Computed values

- zinc blende GaN doped with 58.3% Sc on the cation sites, stress-free, Sc₂₈Ga₂₀N₄₈ SQS supercell, one configuration: HSE06 on r²SCAN+rVV10 geometries (remark: this method missed its lab check) theoretical band gap (counting any defect levels) 3.87 eV
- polar orthorhombic (Pca21) Hf₀.₅Zr₀.₅O₂ with Zn on 3.12% of the cation sites and compensating vacancies on 1.56% of the O sites, (111) layer biaxially strained by -2%, one Zr₁₆Hf₁₅ZnO₆₃ quasirandom cell, no configurational averaging: DFT-PBEsol (remark: not checked against measurements) theoretical band gap (counting any defect levels) 3.57 eV
- 8-formula-unit anatase TiO₂ cell containing 2 Er_Ti and 1 oxygen vacancy (V_O), most favorable arrangement found, P1 symmetry, no external stress: HSE06 on r²SCAN+rVV10 geometries (remark: not checked against measurements; the anatase cell is probably only metastable; the anatase cell is partly reconstructed; 4f levels left out) theoretical band gap 4.51 eV
- the 180° domain wall on (010) in polar orthorhombic (Pca21) HfO2, with the tetragonal pattern kept and the polar layers shifted by half a cell, strained across the polar axis by -3% along a and 0% along b: HSE06 on r²SCAN+rVV10 geometries (remark: not checked against measurements) theoretical band gap (of a single domain, on the supercell's k-mesh) 6.07 eV, theoretical band gap (with the walls, on the supercell's k-mesh) 6.01 eV, valence band edge relative to a single domain's 0.06 eV, conduction band edge relative to a single domain's -0.01 eV
- monolayer SnTe in the SnS structure, +4% in-plane biaxial strain, relaxed starting from a polar phase: HSE06 on r²SCAN+rVV10 geometries (remark: not checked against measurements) theoretical band gap 1.42 eV
- Y-doped monoclinic Hf₀.₅Zr₀.₅O₂ (P21/c) with Y on 6.25% of cation sites and charge-compensating vacancies on 1.56% of O sites, in-plane cell vectors of the polar phase's (001) plane scaled by -3% biaxial strain, own orientation of lowest energy, one special quasi-random Hf₁₅Zr₁₅Y₂O₆₃ cell: r²SCAN+rVV10 (remark: not checked against measurements) theoretical band gap (counting any defect levels) 4.10 eV
- wurtzite polymorph of Al₀.₆₇Sc₀.₃₃N with P substituting for 8.33 of every 100 anions, stress-free, Al₃₂Sc₁₆P₄N₄₄ SQS supercell, one configuration: DFT-r2SCAN (remark: the same calculation in HSE06 missed its lab check) theoretical band gap (counting any defect levels) 2.28 eV
- layered hexagonal (held flat) GaN with Sc on 16.7% of the cation sites, clamped to the wurtzite phase's (0001) plane at +1% biaxial strain, one quasi-random Ga40Sc8N48 cell: HSE06 on r²SCAN+rVV10 geometries (remark: this method missed its lab check) theoretical band gap (counting any defect levels) 3.09 eV
- zinc blende ZnO doped with In on 4.17% of cation sites, charge-compensated by cation vacancies on 2.08% of cation sites, stress-free, Zn₄₅In₂O₄₈ SQS supercell, one configuration: HSE06 on r²SCAN+rVV10 geometries (remark: this method missed its lab check) theoretical band gap (counting any defect levels) 2.14 eV
- silicon-doped HfO₂ in the polar Pca2_1 phase, Si on 6.25% of cation sites, (001) film, 0% biaxial strain, Hf₃₀Si₂O₆₄ SQS cell, homogeneous polarization switching via the tetragonal phase: HSE06 on r²SCAN+rVV10 geometries (remark: the tetragonal structure is distorted) theoretical band gap (at the transition state) 6.05 eV
- bilayer of α-In2Se3-type Ga2Se3 (fourfold side down) on α-In2Se3-type Ga2Se3 (fourfold side up) in AcBbA BaAcB stacking, bottom-up stacking notation, uppercase anions: rev-vdW-DF2 (remark: not checked against measurements) theoretical band gap 0.70 eV
- wurtzite Ga₀.₇₅Sc₀.₂₅N doped with 2.08% In on the cation sites, zero external stress, single Ga₃₅Sc₁₂InN₄₈ SQS cell, lowest-lying free (unconstrained) switching path found, 48-f.u. cell: HSE06 on r²SCAN+rVV10 geometries theoretical band gap (at the transition state) 3.22 eV
- polar orthorhombic (Pca21) ZrO2 with Mn on 9.38% of the cation sites and compensating vacancies on 4.69% of the O sites, stress-free, one quasi-random Zr29Mn3O61 cell, uniform polarization reversal through the tetragonal structure: HSE06 on r²SCAN+rVV10 geometries (remark: a more distorted form of the stress-free polar phase is lower; an electronic state is unsure; the tetragonal structure is no minimum here, so the path may pass by others) theoretical band gap (at the transition state) 3.27 eV
- B-doped wurtzite AlN (16.7% of cations replaced), dopants in full columns along [0001], stress-free conditions, Al₄₀B₈N₄₈ computational cell, concerted polarization reversal of the whole cell via the layered hexagonal geometry: HSE06 on r²SCAN+rVV10 geometries theoretical band gap (at the transition state) 3.59 eV
- Ba-doped tetragonal (P42/nmc) Hf₀.₅Zr₀.₅O₂ with Ba on 3.12% of cation sites and compensating vacancies on 1.56% of O sites, in-plane cell vectors of the polar phase's (001) plane scaled by +1% biaxial strain, own orientation of lowest energy, one special quasi-random Zr₁₆Hf₁₅BaO₆₃ cell: r²SCAN+rVV10 (remark: not checked against measurements; the tetragonal cell is distorted, and is tetragonal only on average) theoretical band gap (counting any defect levels) 4.58 eV
- α-PbO₂-type TiO₂ with 2 In and 2 Ta both substituting for Ti per 8 formula units, lowest-energy configuration found, relaxed to zero stress, space group P-1: HSE06 on r²SCAN+rVV10 geometries (remark: not checked against measurements; the α-PbO2-type cell's phonons weren't tested) theoretical band gap 4.59 eV